Calculated properties

Calculations on a neutral missing In atom in AlInO₃ in R32 (40-atom cell) with GGA-PBEsol yield a net spin moment of the cell of 3 μB and a largest spin moment on one atom of 0.369 μB.